Calculated properties

With MACE-MPA-0+D3(BJ) (machine-learned potential), we obtain for tin hafnium titanium oxide (SnHfTi2O8) in P3m1 (remark: doubtful: the cell and its end members may not have kept one structure) an enthalpy of mixing ΔH_mix from the P3m1 end members SnHf3O8 and SnTi3O8 of -9.798 meV per atom.